First-principles data

Formula; Symmetry; Case; Method; Remark; Result; observed
Ti2FeCo2; Immm, No. 71; ε_[001] = -2%, uniaxial; EAM (force field); -; cell volume per atom 14.1 A^3/atom; -
Heusler TiCo2Ga; -; -; r2SCAN; -; "elastic tensor component C12 141.5 GPa; elastic tensor component C44 127.4 GPa; maximum local spin moment 0.801 Bohr magnetons; ν_VRH 0.274; isotropic aggregate VP 6.339 km s⁻¹; transverse wave speed cT in a polycrystalline solid 3.539 km s⁻¹"; -
ZrTi2V; P4/mmm, No. 123; -; r2SCAN; -; cell volume per atom 17.7 A^3/atom; -
TiCo2Sn; P4/mmm, No. 123; -; r2SCAN; -; lowest q = 0 optical phonon frequency ν_opt (minus sign if imaginary) 134.9 cm-1; -
ZrTiSn2Se2; P4mm, No. 99; -; PET-MAD-S 1.6 (machine-learned potential); -; cell volume per atom 21.1 A^3/atom; -
HfCoGe; Pnma, No. 62; (010) in-plane biaxial strain of +1.5%; PET-OMat-S (machine-learned potential); -; "strain energy 4.502 meV atom⁻¹; mean in-plane normal stress in the tension-positive convention 3.142 GPa"; -
MnNi5Ga4; P4/mmm, No. 123; P = 20 GPa; r2SCAN; -; total magnetic moment per atom 0.46 Bohr magnetons per atom; -
Ba2AuNiSb2; P-6m2, No. 187; -; HSE12; -; lowest q = 0 optical phonon frequency ν_opt (minus sign if imaginary) 44.26 cm-1; -
SnSi7C2Ge6; R3m, No. 160; (0001) in-plane biaxial strain of -0.8%; BEEF-vdW; -; "strain energy 1.572 meV atom⁻¹; mean in-plane normal stress in the tension-positive convention -1.575 GPa"; -
KBiSSe; R3m, No. 160; R3m site ordering, fraction of unlike pairs = 33%; PET-OMAD-S+D3(BJ) (machine-learned potential); -; cell volume per atom 26.8 A^3/atom; -
Ba2ZnN2; I4/mmm; -; HSE06@PBE; -; calculated minimum direct energy gap 1.401 eV; -
CdHf2Mo; P4/mmm, No. 123; -; MS-B86bl; -; cell volume per atom 19.7 A^3/atom; -
YGe2; Cmcm, No. 63; -; MACE-MPA-0 (machine-learned potential); -; cell volume per atom 21.7 A^3/atom; -
CrPt2; Cmcm, No. 63; -; PBEsol; -; total magnetic moment per atom 0.78 Bohr magnetons per atom; -
hexagonal tungsten monocarbide; P-6m2, No. 187; (11-20) in-plane biaxial strain of -0.75%; r2SCAN; -; "lattice parameter a 2.899 angstrom; unit cell dimension c 2.815 angstrom; ρ 15.77 g/cm^3; average nearest-neighbor distance ⟨dNN⟩ 2.186 angstrom; shortest center-to-vertex distance in the W coordination polyhedron 2.186 angstrom; longest center-to-vertex distance in the W coordination polyhedron 2.193 angstrom"; "unstrained WC (hexagonal, P-6m2): a = 2.91, c = 2.84 Å; unstrained WC (simple hexagonal, P-6m2): density = 15.7 g/cm³"
MgLu2B6; P6/mmm, No. 191; P6/mmm site ordering, fraction of unlike pairs = 33%; MACE-MPA-0 (machine-learned potential); -; configurational energy relative to the ordered P6/mmm structure containing 67% unlike pairs -9.208 meV atom⁻¹; -
Sr2ZrBiO6; P2_1/c, No. 14; ε_[010] = -0.75%, uniaxial; r2SCAN; -; "longest center-to-vertex distance in the Sr coordination polyhedron 2.970 angstrom; average lateral strain 0.227 %"; -
SiZrGe2O8; P-42m, No. 111; -; MACE-MPA-0 (machine-learned potential); -; formation enthalpy -2.33 eV/atom; -
Mo4IrRhCu2; P4/mmm, No. 123; (001) in-plane biaxial strain of -4.5%; PET-MAD-S 1.6 (machine-learned potential); -; "strain energy 77.66 meV atom⁻¹; mean in-plane normal stress in the tension-positive convention -22.26 GPa"; -
NbFe3Te4; P-43m, No. 215; -; PBEsol; -; formation enthalpy 0.07 eV/atom; -
AgCNTe; Pnnm, No. 58; -; DD-r²SCANH; -; "calculated minimum direct energy gap 3.295 eV; 50th-percentile optical transition energy 6.956 eV"; -
InTa3Bi5; P6/mmm, No. 191; (10-10) in-plane biaxial strain of -1%; rev-vdW-DF2; -; density of states within about 0.2 eV of the Fermi energy 0.534 states/eV per atom; -
NaScAsH; P6_3mc, No. 186; fixed NaAlAsH cell; LDA; -; calculated band gap Eg 1.56 eV; -
Ba4Ta2O9; P6_3/m, No. 176; P = 8 GPa; optPBE-vdW; -; hole eff. mass (directional harmonic avg.) 2.476 mₑ; -
Ta2Nb3Ag; Cmmm, No. 65; -; HSE06; -; "density of states within about 0.2 eV of the Fermi energy 0.836 states/eV per atom; arithmetic mean of the Voigt and Reuss shear moduli 54.00 GPa; E_Hill 146.6 GPa; ν_VRH 0.357; isotropic aggregate VP 4.580 km s⁻¹; transverse wave speed cT in a polycrystalline solid 2.157 km s⁻¹"; -
RuAg2O2F4; C2/m, No. 12; -; PBEsol; -; formation enthalpy -1.09 eV/atom; -
2H-tungsten(IV) telluride; -; ε_[11-20] = +1.5%, uniaxial; r²SCAN+rVV10; doubtful; E_onset (α = 10 μm⁻¹) 1.413 eV; -
NiAg7; Fm-3m, No. 225; -; PBEsol; -; cell volume per atom 15.9 A^3/atom; -
TlHgF3; Pm-3m; -; SevenNet-l3i5 (machine-learned potential); -; bulk modulus B 61 GPa; -
MgRuCuZn; Pmmm, No. 47; (001) in-plane biaxial strain of +3.6%; PBEsol; -; cell volume per atom 14.1 A^3/atom; -
Mg2CrTaN4; P2/m, No. 10; -; PBEsol+DMFT; -; "maximum PM-phase persistent d-shell moment 2.840 Bohr magnetons; maximum equal-time d-shell moment 3.066 Bohr magnetons"; -
WIrCu4; F-43m, No. 216; -; LDA; -; calculated band gap Eg 0.00 eV; -